First-principles data

rhombohedral Li₄Co₃TeO₈ [R3̄m]
functional: PBE+U
volume: 9.8 Å^3/atom